Computed values

clean monoclinic HfO₂(1̄11) slab, surface O atom (bonded to 3 Hf, and to Hf of the adsorbate; 0.3 Å below the adsorbate-free surface's top heavy atom) beside intact adsorbed HfI4, surface concentration Γ = 0.76 nm⁻² by r²SCAN+rVV10 → shortest bond length O-Hf 2.10 Å, longest bond length O-Hf 2.75 Å, bond length O-Hf (to the adsorbate) 2.10 Å